First-principles data

| formula | system | method | remark | ¹⁷O quadrupolar coupling constant C<sub>Q</sub> [MHz] |
|---|---|---|---|---|
| m-hafnium oxide | Li<sub>i</sub>-Mg<sub>Hf</sub> associate, charge 0, spin 1/2, about C1 symmetry, nucleus: O with 1 Li at 2.01 Å, 2 Hf at 2.03 to 2.13 Å and 1 Mg at 2.07 Å, 2.68 Å from the atom with the most spin | DD-PBE0 on HSE06 geometries | this charge is never the stable one; the sign means little, as η is near 1 | -0.93 |